Task: estimate the PBEsol result for Hf$_{2}$S$_{6}$Zr (Cm) (+1% axial strain in the [100] direction) (remark: doubtful).
Answer: average electronic part of the relative permittivity 11.03 and mean long-wavelength refractive index 3.321